First-principles data

According to harmonic transition-state theory on optB88-vdW//rev-vdW-DF2, the loss of one O atom from adsorbed RuO2 to the Ru(0001) surface, leaving RuO* and O* (remark: the same calculation in rev-vdW-DF2 missed its lab check on barriers) has a log10 of the forward rate constant in s⁻¹ at 200 °C of 10.8, a log10 of the forward rate constant in s⁻¹ at 300 °C of 11.2, a log10 of the forward rate constant in s⁻¹ at 400 °C of 11.5, a log10 of the backward rate constant in site⁻¹ s⁻¹ at 300 °C and unit coverages of 7.0 and a log10 of the reactive sticking coefficient at 300 °C of 0.0.
At the harmonic transition-state theory on RPBE//rev-vdW-DF2 level, the reaction CH2NH2* → CHNH2* + H* on Mo(321) shows a log10 of the forward rate constant in s⁻¹ at 200 °C of 3.0, a log10 of the forward rate constant in s⁻¹ at 300 °C of 4.7, a log10 of the forward rate constant in s⁻¹ at 400 °C of 5.8 and a log10 of the backward rate constant in site⁻¹ s⁻¹ at 300 °C and unit coverages of 3.1.